DFT results

CH3O(ads) → HCHO(ads) + H(ads) on the Ru(10-15) surface by rev-vdW-DF2 (remark: this method missed its lab check) → ETS − EIS, with the adsorbed reactant as initial state 0.55 eV
the reaction CpH* → (Cp)* + H* on Ir(211) by rev-vdW-DF2 (remark: this method missed its lab check) → ETS − EIS, with the adsorbed reactant as initial state 0.70 eV, transition-state energy relative to the gas-phase reactant -2.62 eV